DFT results

- Ba2SrH3O3Br3 (R3), -1% uniaxial strain along [11-20]: HSE06+BSE refractive index at 589 nm with excitons 1.918